Simulation summary

Formula	Space group	System	Functional	Remark	Result
Al cluster with 5 atoms on Ta(110)	-	lowest-energy structure lying parallel to the surface	r²SCAN+rVV10	-	r_min(Al-Al) within the cluster 2.60 Å; shortest adsorbate–Ta(surface) distance 2.66 Å; cluster charge by Bader (QTAIM) partitioning 0.05 e; Hirshfeld net spin population N↑ − N↓ of the cluster 0.0 μ_B; metal–support adhesion energy of the whole cluster, with the free cluster held in its adsorbed shape (positive if bound) 12.80 eV
gas-phase reaction Al(CH3CH(CH3)O)(CH3)2 + Si(OCH3)(OSiH3)3 → Al(CH3O)(CH3)2 + Si(OSiH3)3(OCH(CH3)2)	-	second reactant: a molecular model of a methoxy group; surface modeled: silica	collision-limit rate theory on PBE0-D3(BJ)//ωB97X-D3(BJ)	not checked against measurements; no saddle was found, and the real rate may be far lower; the pair has a much lower bound form, so the molecule may stay on the site instead	log10 rate constant (upper bound, cm3 molecule-1 s-1, 100 °C, high-P limit) -10.3; log10 rate constant (upper bound, cm3 molecule-1 s-1, 200 °C, high-P limit) -10.3; log10 rate constant (upper bound, cm3 molecule-1 s-1, 300 °C, high-P limit) -10.3; log10 rate constant (upper bound, cm3 molecule-1 s-1, 400 °C, high-P limit) -10.3
2H-MoS2	P63/mmc	F on S's site, 2H polytype, at the measured lattice, charge -1, atom: Mo with 1 F at 2.16 Å and 5 S at 2.39 to 2.41 Å, 2.2 Å from the defect	r²SCAN	-	QTAIM atomic charge of Mo in the ground state 1.32 e; change in Mo Bader charge relative to the perfect crystal 0.06 e
a Si vacancy near the interface of HfO2/SiO2 on Si0.75Ge0.25(001) strained to Si	-	7.3 Å into the Si0.75Ge0.25 from interface 1, the upper (001) face of Si0.75Ge0.25 against SiO2, at a site bonded to 2 Ge + 2 Si	r²SCAN	one site in one model; one charge is only metastable; a nearby site is lower; a lower state of another sort isn't counted; not converged with the cell's size; the same calculation in HSE06 missed its lab check	+2/+1 trap level above the Si₀.₇₅Ge₀.₂₅ valence band edge -0.48 eV; +1/0 trap level above the Si₀.₇₅Ge₀.₂₅ valence band edge -0.16 eV